TlCuMg17Cd5S24 (P1)
functional: r2SCANh
atomic volume: 23.1 Å3/atom

cadmium telluride (CdTe) (Pm-3n), (111)-oriented surface
functional: HSE06, as a correction to r2SCAN+rVV10
HSE06 ionization potential of the most stable surface: 5.49 eV
EA (HSE06): 3.96 eV
expt.: CdTe (F-43m): electron affinity 4.28 eV (p-type); CdTe (phase not stated): ionisation energy 5.78 eV (p-type, quoted as hole affinity)

AgScTe2 (P3m1)
functional: HSE06 with spin-orbit coupling
Eg,dir − Eg (HSE06+SOC): 0.55 eV
HSE06 band gap reduction due to spin-orbit coupling: 0.31 eV

V7Te (Im-3m)
functional: r²SCAN
calculated energy band gap: 0.00 eV